DFT results

Task: estimate the r²SCAN result for Cu3Ga3SiSe8 (P-4).
Answer: density 5.23 g/cm³, energy above competing phases 6 meV/atom and cohesive energy 3.57 eV/atom

Q: What does r²SCAN give for epsilon-FeSi (P213)?
A: The volume is 11.0 Å³/atom.

Task: estimate the r²SCAN result for Al<sub>2</sub>RhMn (P4/mmm).
Answer: density 6.56 g/cm³, energy above competing phases 35 meV/atom, cohesive energy 4.67 eV/atom and states at Fermi level 0.32 per eV per atom

Task: estimate the r²SCAN result for a Ba<sub>2</sub>H<sub>2</sub>O(110) slab (Ibam).
Answer: ionization potential 3.82 eV